Calculated properties

Calculations on C_i at the asymmetric 64° GB (8 -9 1 12)/(3 2 -5 -18), hcp Ru (site no. 89 of 106 in order of increasing energy from a machine-learning potential, 0.8 solutes per nm²) with r²SCAN (remark: not checked against measurements) yield a binding energy relative to the solute's most stable bulk Ru site, negative when bound of 0.34 eV.